Simulation summary

We ran r²SCAN+rVV10 on a surface O atom (bonded to Si, and to Hf of the adsorbate; 0.9 Å below the adsorbate-free surface's top heavy atom; one of 3 alike) beside reacted Hf(NEtMe)4 (split into C6H16HfN2 (on O and Si) and 2 × C3H8N (on Si)) on dried amorphous SiO2, with strained, exposed Si and 1.4 free OH per nm² (coverage 0.69 per nm²) (remark: one small patch, and a learned potential made the glass; the surface is metastable, as it has a lower form; other products may be lower) and found that its interatomic distance between bonded O and Si atoms is 1.59 angstrom and its surface–adsorbate O–Hf bond length is 2.05 angstrom.